Calculated properties

Within DFT (r2SCAN), Lu2 Mn3 Ni1 Sn4 (C222, No. 21) is found to have a total magnetic moment per atom of 1.19 μ_B/atom.